Computed values

1. TiSi (#62), interstitial F diffusion: RPBE on rescaled r²SCAN geometries (remark: not checked against measurements) 3D migration energy barrier Em without zero-point correction 1.39 eV, 3D diffusion barrier with r2SCAN zero-point correction 1.37 eV
2. Ir (Fm-3m), N migration by the interstitial mechanism: DFT-r2SCAN (remark: this method missed its lab check on diffusivities) 3D migration energy barrier Em without zero-point correction 2.27 eV, 3D migration energy barrier Em with zero-point correction 2.23 eV
3. Ni (#225), interstitial H diffusion, FM: RPBE (remark: this method missed its lab check on activation energies) 3D migration energy barrier Em without zero-point correction 0.38 eV, 3D migration energy barrier Em with zero-point correction 0.43 eV
4. Ru (#194), interstitial Cl diffusion: DFT-r2SCAN (remark: not checked against measurements; the small cell strains the interstitial, raising its energy; the small cell strains the saddle, raising its energy) 3D migration energy barrier Em without zero-point correction 0.89 eV, 3D migration energy barrier Em with zero-point correction 0.88 eV
5. NbAl3 (#139), interstitial O diffusion: PBEsol on rescaled r²SCAN geometries (remark: not checked against measurements) 3D migration energy barrier Em without zero-point correction 1.24 eV, 3D diffusion barrier with r2SCAN zero-point correction 1.25 eV
6. TiAl3 (I4/mmm), B migration by the interstitial mechanism: PBEsol on rescaled r²SCAN geometries (remark: not checked against measurements) 3D migration energy barrier Em without zero-point correction 1.91 eV, 3D diffusion barrier with r2SCAN zero-point correction 1.86 eV
7. Rh (#225), interstitial O diffusion: r²SCAN+rVV10 on rescaled r²SCAN geometries (remark: the same calculation in r2SCAN missed its lab check on diffusivities) 3D migration energy barrier Em without zero-point correction 1.56 eV, 3D diffusion barrier with r2SCAN zero-point correction 1.52 eV
8. Ni3Si (#221), interstitial F diffusion: DFT-r2SCAN (remark: not checked against measurements) 3D migration energy barrier Em without zero-point correction 1.04 eV, 3D migration energy barrier Em with zero-point correction 1.01 eV
9. Mo3Si (#223), interstitial H diffusion: DFT-r2SCAN (remark: not checked against measurements) 3D migration energy barrier Em without zero-point correction 0.36 eV, 3D migration energy barrier Em with zero-point correction 0.28 eV
10. TiSi2 (Cmcm), H migration by the interstitial mechanism: DFT-r2SCAN (remark: not checked against measurements) 3D migration energy barrier Em without zero-point correction 0.79 eV, 3D migration energy barrier Em with zero-point correction 0.76 eV
11. Nb (Im-3m), H migration by the interstitial mechanism: DFT-r2SCAN (remark: this method missed its lab check on activation energies) 3D migration energy barrier Em without zero-point correction 0.15 eV, 3D migration energy barrier Em with zero-point correction 0.11 eV
12. Au (#225), interstitial O diffusion: PBEsol on rescaled r²SCAN geometries (remark: the same calculation in r2SCAN missed its lab check on diffusivities) 3D migration energy barrier Em without zero-point correction 0.57 eV, 3D diffusion barrier with r2SCAN zero-point correction 0.54 eV
13. Cu (#225), interstitial S diffusion: PBEsol on rescaled r²SCAN geometries (remark: not checked against measurements; the small cell strains the saddle, raising its energy) 3D migration energy barrier Em without zero-point correction 0.63 eV, 3D diffusion barrier with r2SCAN zero-point correction 0.61 eV
14. RhAl (#221), interstitial C diffusion: r²SCAN+rVV10 on rescaled r²SCAN geometries (remark: not checked against measurements) 3D migration energy barrier Em without zero-point correction 0.45 eV, 3D diffusion barrier with r2SCAN zero-point correction 0.41 eV
15. MoC (P-6m2), H migration by the interstitial mechanism: r²SCAN+rVV10 on rescaled r²SCAN geometries (remark: not checked against measurements; one hop wasn't confirmed by a DFT saddle, so a barrier may be higher) 3D migration energy barrier Em without zero-point correction 1.19 eV, 3D diffusion barrier with r2SCAN zero-point correction 1.21 eV
16. Ru2Al3 (#139), interstitial O diffusion: DFT-r2SCAN (remark: not checked against measurements) 3D migration energy barrier Em without zero-point correction 2.47 eV, 3D migration energy barrier Em with zero-point correction 2.45 eV